DFT-PBEsol predicts that the (001) surface of MoPd12 (Im-3) (11.0 Å film) has an average DOS within approximately ±0.2 eV of the Fermi level of 1.152 states/eV per atom.